First-principles data

r2SCAN+D3(BJ)-ATM gives the (110) face of tetragonal Mg4GaSn5 in P4/mmm (film thickness 4.7 Å) a surface energy γ of 0.59 J/m². PET-OMat-S (machine-learned potential) gives monoclinic CdPbSn2Be2Se6 in Pm a speed of sound (shear waves, polycrystal) of 1.447 km/s and a θD from the mean sound velocity of 160.3 K. rMS-RPBEl predicts that tetragonal BaPd4BiP2 in P4/mmm has an electronic DOS in a window of about ±0.4 eV centered on the Fermi energy of 0.607 states/eV per atom. r2SCAN+rVV10 gives manganese incorporated on the silver sublattice (Mn_Ag) in tetragonal Ag2ZnSnS4 in I-42m (substitution level 1/8) (remark: doubtful: the moment doesn't fit the electron count, so bands are partly filled on this k-mesh) a cell spin magnetic moment of 4.636 Bohr magnetons and a largest local magnetic moment (spin contribution) of 4.322 Bohr magnetons. HISS predicts that hafnium incorporated on the vanadium sublattice (Hf_V) (site 2 of 4) in trigonal ZrNb3V8 in P3m1 (substitution level 1/24) has an electronic DOS in a window of about ±0.4 eV centered on the Fermi energy of 0.794 states/eV per atom. r2SCAN+rVV10 predicts that the (110) face of cubic TiCrMnAl in F-43m (film thickness 8.4 Å) (remark: doubtful) has a net spin moment of 1.21 Bohr magnetons per atom. DFT-PBEsol predicts that the (010) face of monoclinic La2Mn2CGe2 in C2/m (film thickness 6.1 Å) has a surface energy γ of 1.71 J/m². LAK gives antimony incorporated on the germanium sublattice (Sb_Ge) in trigonal Ge2As2Te5 in P-3m1 (substitution level 1/8) (remark: doubtful: it includes the strain energy of another functional's geometry) a substitutional energy of 0.35 eV. DFT-r2SCAN predicts that nickel incorporated on the silicon sublattice (Ni_Si) in rhombohedral SiTe in R-3m (substitution level 1/14) has an electronic DOS in a window of about ±0.4 eV centered on the Fermi energy of 0.278 states/eV per atom. DFT-HSE06 predicts that a (11-20) film of GdCuO2 (about 7 Å thick (on the ordered crystal's own axes), with Ga for the outermost Gd) has a largest local magnetic moment (spin contribution) of 6.935 Bohr magnetons. DFT-r2SCAN gives orthorhombic AgInTe2 in Pmn2_1 an electronic DOS in a window of about ±0.4 eV centered on the Fermi energy of 0.069 states/eV per atom. HISS predicts that the (100) face of monoclinic RbKSb2S4 in C2 (film thickness 7.6 Å) has a theoretical direct band gap of 2.928 eV. MACE-MPA-0 (machine-learned potential) predicts that monoclinic BeZnTe2 in Cm has a frequency of the lowest Γ-point optical mode (negative values denote imaginary frequencies) of 46.21 1/cm. DFT-HSE06 predicts that the (100) face of orthorhombic Zr2Zn3 in Fdd2 (film thickness 6.9 Å) (remark: doubtful: it includes the strain energy of another functional's geometry) has a surface energy γ of 1.70 J/m². DFT-PBEsol gives CsAuZnSe2 in Cmme a K0 of 23 GPa. PET-OMat-S (machine-learned potential) gives a neutral In vacancy (site 2 of 3) in In3Al2N3As2 in Cm (30-atom cell, from the pure elements) a formation energy of 3.16 eV. PET-OMAD-S (machine-learned potential) gives monoclinic Nb2Zr2B3 in C2/m a ΔEf of -0.47 eV/atom. optPBE-vdW predicts that the (11-20) face of rhombohedral Cd3Zn2SSe4 in R3m (film thickness 6.2 Å) (remark: doubtful: it includes the strain energy of another functional's geometry) has a surface energy γ of 0.43 J/m². WC gives the (11-20) face of trigonal InGaNAs in P3m1 (film thickness 3.8 Å) a theoretical direct band gap of 1.989 eV. MGGAC predicts that orthorhombic Sr3Au6Zn3AlGa2 in F222 has an electronic DOS in a window of about ±0.4 eV centered on the Fermi energy of 0.443 states/eV per atom. DFT-HSE06 gives the (100) face of tetragonal Sr3BiS4 in I4/mmm (film thickness 9.0 Å) (remark: doubtful) a work function Φ of 2.57 eV. rSCAN predicts that the (101) face of tetragonal Ga2Te5 in I4/m (film thickness 10.3 Å) has an IP of 5.47 eV. PET-OMAD-S (machine-learned potential) gives Be2Zn5Hg3Te10 in Pm a K0 of 48 GPa. DFT-PBEsol gives a (110) slab of Zr3Se (~8 Å thick, outermost Zr replaced by Sn) a mean nearest-neighbor separation of 2.673 Å, a thickness between the outermost atoms of 6.783 Å and a separation between a replacement atom and the closest atom in the rest of the thin film of 2.739 Å. HISS predicts that the (100) face of orthorhombic ordered CdS0.4Te0.6 in Imm2 (film thickness 4.4 Å) has an EA of 3.23 eV. DFT (LDA) predicts that the (100) face of tetragonal PuOs2Si2 in I4/mmm (film thickness 4.1 Å) (remark: doubtful) has a net spin moment of 0.83 Bohr magnetons per atom. DFT-r2SCAN gives YbAuIn2 in Cmcm an electronic DOS in a window of about ±0.2 eV centered on the Fermi energy of 0.310 states/eV per atom. SevenNet-l3i5 (machine-learned potential) predicts that rhombohedral TiCuNi4 in R3m has a cell volume per atom of 12.0 A^3/atom. DFT-PBEsol predicts that orthorhombic Y2AgAl8 in Cmmm has an electronic DOS in a window of about ±0.4 eV centered on the Fermi energy of 0.354 states/eV per atom. PBEsol+U+SOC predicts that the (001) face of tetragonal Ba2VO4 in I4/mmm (film thickness 19.9 Å) has a net spin moment of 0.14 Bohr magnetons per atom. LDA+SOC predicts that the (11-20) face of trigonal SrRuNiO6 in P312 (film thickness 5.0 Å) has a largest local magnetic moment (spin contribution) of 1.810 Bohr magnetons and a highest atom-resolved orbital moment mL in absolute value of 0.098 Bohr magnetons. DFT-PBEsol gives Ba3CaMg in Cmcm a K0 of 12 GPa.